Calculated properties

An ordered monolayer of the carboxylic acid C5H10O2 (R-COOH → RCOO* + H*, R = butyl, H* on a surface anion) on clean monoclinic ZrO2(001) (surface density 3.73 molecules per nm², 1 in each cell) was studied in rev-vdW-DF2 (remark: this kind of calculation missed its lab check; includes a rearrangement of the surface), where its adlayer thickness from the outermost atom of the uncoated surface to that of the adsorbates, disregarding hydrogen equals 4.3 Å.
the transition state of the gas-phase ligand exchange Ru(CH2CHCH2)2(cod) + BH3 → RuH(CH2CHCH2)(cod) + BH2CH2CHCH2 (singlet path, step 1 of 2; cod: 1,5-cyclooctadiene) was studied in ωB97X-D3(BJ), where its interatomic distance R(Ru-C) for the bond cleaved during the reaction equals 2.21 Å, its Mayer bond order of the Ru–C bond broken in the reaction equals 1.36, its interatomic distance R(B-H) for the bond cleaved during the reaction equals 1.20 Å, its Mayer bond order of the B–H bond broken in the reaction equals 0.92, its ruthenium–hydrogen distance for the bond that the reaction forms equals 2.87 Å and its bond order (Mayer) of the Ru–H bond formed on going from reactants to products equals 0.00.
Within DFT-r2SCAN, P on Si's site next to Ti on Si's site in beta-Si3N4 (space group P63/m) (in its lowest form at each charge) (remark: not checked against measurements) is found to have a ΔV_rel (q = -2, E_F = E_V) of 11.5 Å^3 and a relaxation volume of the defect with charge -2, electron chemical potential at the CBM of 6.8 Å^3.
Within DFT-HSE06, Cl interstitial in amorphous In-Ga-Zn-O (In:Ga:Zn = 1:2:1) (remark: a learned potential made the glass; not checked against measurements; a lower hop is often missed; one hop doesn't show how mobile it is) is found to have a σ over sites of the minimum single-hop migration barrier, Cl at q = -1 of 0.94 eV.
Within r2SCAN+rVV10, the removal of one surface atom as H2O(g) on hydroxylated bixbyite Y2O3(111), with 3.1 bridging OH per nm², after adsorbing 0.5 HCl per nm² (1.94 nm² cell) (remark: not checked against measurements; an upper bound) is found to have a ΔE_removal at the most favorable site found, with any ligands drawn from the surface of 2.20 eV.
A C atom (in C4H10Ga; bonded to 2 H, C and Ga; one of 2 alike) of reacted GaEt3 (split into C4H10Ga (on O) and C2H5 (on Zn)) on hydroxylated wurtzite ZnO(0001), with 5.6 bridging OH per nm² (coverage 0.92 per nm²) was studied in HSE06 ΔSCF on r2SCAN+rVV10 geometries (remark: its lab check passed, but had no case like this; the slab has an unscreened polarization field; the slab's own field lowers the top's lines by roughly 0.2 eV against the substrate's; other products may be lower), where its BE(C 1s) relative to E_vac of the surface prior to adsorption (single-line experimental calibration) equals 286.77 eV.
The recoil ejection of Mo from the surface of monolayer MoS2 with F substituting for S at 2.9 per nm² (kick along the outward normal to Mo, 3 Mo-S and 3 Mo-F bonds to the surface, 1.51 Å below the highest atom, 1.40 nm² cell at 0 K) was studied in r2SCAN+rVV10 on r2SCAN geometries (remark: not checked against measurements), where its unrelaxed removal energy of neutral Mo (all atoms fixed) equals 9.50 eV.
Within LC-ωPBE-D3(BJ)/SMD//B3LYP-D4, the aqueous reaction SiF3(CH2NH2) + H2O → CH3(NH2) + SiF3(OH) (undissociated molecules at 1 mol/L in pure water, no explicit solvent) (remark: checked against only a few measurements) is found to have a Gibbs free energy change for the reaction at 25 °C of -99.3 kJ/mol.
the reaction HfCp2Cl2* + H* → HfCpCl2* + CpH* on Si-terminated HfSi(210) (axes b < c < a) was studied in r2SCAN+rVV10//rev-vdW-DF2 (remark: this method puts whole depositions too far uphill), where its ΔE_r (each adsorbed species calculated separately) equals -0.13 eV.
HCHO on Cp-precovered Ru(0001) (1.9 Cp/nm²) (periodic surface cell of 1.59 square nanometres) was studied in optB88-vdW//rev-vdW-DF2 (remark: the same calculation in rev-vdW-DF2 missed its lab check on clean surfaces; the clean surface's cell may differ in width), where its shift in adsorption energy vs. the clean surface (positive if weaker) equals 0.05 eV.
Ti(CH3CH(CH2)O)(CH3CH(CH3)O)3 adsorbed on Si/Ti-terminated Ti5Si3(0001) was studied in r2SCAN+rVV10//rev-vdW-DF2 (remark: the same calculation in rev-vdW-DF2 missed its lab check; run without spin, with rev-vdW-DF2's change with spin added; the program warned about an electronic state), where its formation energy (reference phases: Ti(s), CH4(g), H2O(g), H2(g)) equals 1.14 eV.
Within LAK on r2SCAN geometries, an O atom (bonded to 2 In and 1 Ga; to 3 In and 1 Ga without the defect; 3.73 Å from the defect) at interstitial H (charge -1; as a hydroxyl; nearest metals Ga at 2.3 Å, In at 2.5 Å, In at 2.5 Å, In at 2.8 Å and Ga at 3.1 Å) in amorphous In-Ga-O with In:Ga = 1:2 (remark: such values missed their lab check; a learned potential made the glass; metals trap two of the electrons, and in HSE06 such forms are almost never as stable as charge +1; includes a lasting rearrangement of the glass) is found to have a nuclear quadrupole coupling constant C_Q of ¹⁷O of 4.06 MHz.
Within harmonic transition-state theory on rev-vdW-DF2, the surface reaction Ir(CH2CHCH2)3_ads → Ir(CH2CHCH2)2(CH2CHCH)_ads + H_ads on Ir(111) with 3.1 × 10¹⁴ cm⁻² of preadsorbed CH2CHCH2 (periodic surface cell of 1.61 square nanometres) (remark: this method missed its lab check on clean surfaces' barriers; the barrier may be far too high, as the path may not begin at the reactant's lowest pose; any barrier to entering the layer is left out; may be too fast, as any rise to the separated fragments isn't counted) is found to have a log10(reaction probability per collision from the gas) at 300 °C, site blocking by the layer ignored of -1.8.
O-site vacancy in amorphous quaternary In–Ga–Sn–O, In:Ga:Sn = 4:1:1 (site average) was studied in HSE06 + transition-state theory with r2SCAN prefactors (remark: a learned potential made the glass; not checked against measurements; leaves out hops that are too fast for the theory, which lowers the mean), where its log10(rate/s⁻¹) at T = 100 °C, vacancy migration by the lowest-barrier single hop, charge +2 equals 3.2, its log10(rate/s⁻¹) at T = 250 °C, vacancy migration by the lowest-barrier single hop, charge +2 equals 6.0 and its log10(rate/s⁻¹) at T = 400 °C, vacancy migration by the lowest-barrier single hop, charge +2 equals 7.6.
Within DFT-r2SCAN, the chlorine-on-oxygen substitutional defect in InGaZnO4 (amorphous, 270 K/ps cooling) (site average) (remark: a learned potential made the glass; not checked against measurements; a lower hop is often missed; one hop doesn't show how mobile it is; the sites that gave a value needn't be typical) is found to have a lowest E_m for one Cl hop, q = +1 of 1.82 eV.
A surface Hf atom (bonded to 5 O and Cl, and to F of the adsorbate; 2.8 Å below the adsorbate-free surface's top heavy atom) beside reacted HF (split into F (on Hf) and H (on Cl)) on monoclinic HfO2(-111) chlorinated to 2.3 terminal and 6.9 bridging Cl per nm² (adsorbed at an areal density of 0.76/nm²) was studied in HSE06 ΔSCF on r2SCAN+rVV10 geometries (remark: its lab check passed, but had no case like this; other products may be lower; less sure for a transition metal in a compound), where its hafnium 4f7/2 core-electron binding energy shift (ΔCEBE) from the same level in the substrate equals 0.12 eV.
a single Pt adatom at an A step (with a square microfacet) of Au(111) was studied in DFT-PBEsol (remark: the same calculation in r2SCAN+rVV10 missed its lab check on barriers), where its terrace hopping barrier, upper terrace equals 0.173 eV, its edge-diffusion activation barrier at the lower step edge (hop mechanism) equals 0.827 eV, its step-descent barrier by hopping, from the upper step edge equals 0.699 eV, its step-edge (Ehrlich–Schwoebel) barrier for interlayer hopping, descent saddle minus terrace saddle equals 0.366 eV, its interlayer diffusion barrier by the exchange (push-out) mechanism, from the upper step edge equals 0.044 eV and its saddle-point energy for step descent by exchange relative to the terrace-diffusion saddle point equals -0.289 eV.
antipolar orthorhombic (Pbca) HfO2 with La on 6.25% of the cation sites and compensating vacancies on 1.56% of the O sites (clamped to the polar phase's (111) plane at +2% biaxial strain, in its own lowest orientation, one quasi-random Hf30La2O63 cell) was studied in DFT-PBEsol (remark: not checked against measurements), where its relative energy with respect to the ferroelectric Pca2_1 film equals -12.8 meV per formula unit.
Si diffusion toward the bulk at the Al-terminated Al3Ti(110) surface (1.4 × 10¹⁴ Si atoms/cm², migration from the most favorable site no deeper than 2.15 Å to the most favorable one 2.15–5 Å deep) was studied in rev-vdW-DF2 (remark: not checked against measurements; metastable, as a structure with a displaced host atom lies over 1 eV lower; a lower minimum on the outer side makes the barrier from there higher; the saddle leads to a state with a displaced host atom; not the effective barrier, as the route passes a lower minimum that would trap the atom), where its transition-state energy relative to the initial state, excluding zero-point energy equals 0.70 eV.
orthorhombic Pca2_1 ZrO2 with Y and Gd on 3.12% and 3.12% of the cation sites and compensating V_O on 1.56% of the O sites (stress-free, one Zr30YGdO63 SQS, homogeneous ferroelectric reversal, oxygen shifting across the cation planes via the Pbcm phase) was studied in DFT-r2SCAN (remark: not checked against measurements), where its ferroelectric switching energy barrier equals 142.1 meV per formula unit, its end-point energy difference of the switching path (final minus initial) at fixed dopant arrangement equals 2.7 meV per formula unit and its spontaneous polarization P_s (half the switched charge along c) equals 67.7 μC cm⁻².
The reaction H(surface) + 1/2 Cl2(g) → Cl(surface) + 1/2 H2(g) on mixed H/Cl-terminated Ge(110), made from the one-H-per-top-Ge-atom surface by replacing 4.4 H per nm² with Cl (in-plane supercell area: 1.36 nm2) was studied in RPBE//r2SCAN+rVV10 (remark: r2SCAN+rVV10 missed its lab check on metals), where its coverage-averaged reaction energy, 0 → this coverage equals -1.32 eV.
Within RPBE, Ru diffusion along the Σ11 [1-10] symmetric tilt boundary with a (113) boundary plane in fcc Cu (remark: the same calculation in r2SCAN missed its lab check) is found to have a diffusion activation energy along [1-10], including any defect formation of 1.49 eV, a diffusion activation energy along [33-2], including any defect formation of 1.90 eV, an activation energy in the easiest direction minus the bulk value of -0.71 eV and an E_a,gb(min) − E_a,bulk + ΔE_seg of -0.68 eV.
Within DFT-HSE06, an Os dopant on a Ti site in rutile TiO2 (space group P42/mnm) (charge -1, spin 1/2, about C2h symmetry, nucleus: Ti with 6 O at 1.87 to 2.05 Å, 2.84 Å from the atom with the most spin, mean of 2 alike) (remark: not checked against measurements) is found to have a nuclear quadrupole coupling constant C_Q of ⁴⁷Ti of 12.3 MHz and an asymmetry parameter η of 0.83.
The reaction SiH2Cl* → SiH2* + Cl* (decomposition of an adsorbed fragment; the group's Cl moves to a surface Ge atom that is three or more bonds from its site, and its Si atom bonds to a surface Ge atom that is two bonds from its site) at the two atoms of one dimer (Ge-SiH2Cl and Sn-Cl) on otherwise clean Ge(001)-2×1 (2.56 nm² cell) was studied in transition-state theory on RPBE//r2SCAN+rVV10 (remark: r2SCAN+rVV10 missed its lab check on barriers; a higher saddle may lie on the way; a lower path may exist; a state with two lone dangling bonds may have a lower, spin-polarized form; other bonds change too; the reference surface relaxed to a lower form), where its log10(k/s⁻¹) at 300 °C equals 0.5.
Within DD-r2SCAN, Al on a lattice site complexed with S on a lattice site in Si (spin magnetic moments of 0 and 1 μB in charge states +1 and 0, respectively) is found to have a trap level E_t − E_v (+1/0) of 0.81 eV and a trap depth E_c − E_t (+1/0) of 0.33 eV.
Within PBE0-D3(BJ)//ωB97X-D3(BJ), the gas-phase dissociative electron attachment e⁻ + SeH(OSiMe3) → SeH⁻ + OSiMe3 (remark: not checked against measurements) is found to have a thermodynamic energy threshold E_thr at 0 K of 0.50 eV.
polar orthorhombic (Pca21) HfO2 with Y on 6.25% of the cation sites and Nb on 6.25% of the cation sites ((001) film at -2% biaxial strain, one quasi-random Hf28Y2Nb2O64 cell, uniform polarization reversal with the polar and spacer layers swapping roles) was studied in r2SCAN+rVV10, where its mean anion–cation relative displacement equals 0.600 Å and its effective anion charge averaged over the switching path equals -2.03 e.
An Y dopant on an Al site complexed with a N vacancy in AlN (charge -2, spin 1/2, about Cs symmetry, nucleus: N with 4 Al at 1.86 to 1.99 Å, 3.53 Å from the atom with the most spin, mean of 2 alike) was studied in r2SCAN on HSE06 geometries (remark: the sign means little, as η is near 1), where its ¹⁴N quadrupole coupling constant e²qQ/h equals -0.27 MHz.
a short-circuited TiN(111)/Al0.67Sc0.33N(0001)/TiN(111) capacitor with a wurtzite film and Ti-terminated electrodes (8 cation planes thick, ordered alloy with zigzag chains of the rarer cation, rock-salt TiN strained to fit the film, single domain, with Si in place of all the outermost cations at its top interface, at the top electrode) was studied in PBEsol with a finer k-mesh on r2SCAN+rVV10 geometries (remark: the same calculation in r2SCAN+rVV10 missed its lab check; the electrode is strained by up to 5.6%; an interface reacted; carriers spilled into the film in r2SCAN+rVV10, so barriers and fields reflect a pinned band edge, not the interface; includes any change in the interface's bonding), where its electron barrier change ΔΦ_n upon polarization switching (away from the electrode minus toward it) equals -2.07 eV.
An O atom (bonded to 4 In at 2.08 to 2.39 Å) in amorphous In-Zn oxide (In:Zn = 5:1) (defect-free, quenched sample 3) was studied in LAK on r2SCAN geometries (remark: such values missed their lab check; a learned potential made the glass), where its nuclear quadrupole coupling constant C_Q of ¹⁷O equals -1.54 MHz.
the gas-phase abstraction Si(CH3)3(N(CH3)2) + O → Si(CH3)3(N(CH2)(CH3)) + OH was studied in transition-state theory with Eckart tunneling on PBE0-D3(BJ)//ωB97X-D3(BJ) (remark: overstated, as the saddle lies below the reactants), where its base-10 logarithm of the limiting high-pressure rate constant k_∞ in cm³ molecule⁻¹ s⁻¹ at 100 °C equals -9.6, its base-10 logarithm of the limiting high-pressure rate constant k_∞ in cm³ molecule⁻¹ s⁻¹ at 200 °C equals -10.0, its base-10 logarithm of the limiting high-pressure rate constant k_∞ in cm³ molecule⁻¹ s⁻¹ at 300 °C equals -10.3 and its base-10 logarithm of the limiting high-pressure rate constant k_∞ in cm³ molecule⁻¹ s⁻¹ at 400 °C equals -10.5.
A Si atom (bonded to 3 H and O) of gaseous silanol (SiH3(OH)) (isolated molecule) was studied in CCSD(T) with a fixed core hole on r2SCAN+rVV10 geometries, where its Si 2p3/2 BE shift from Si with 4 bonded H neighbors in SiH4 vapor equals 0.50 eV.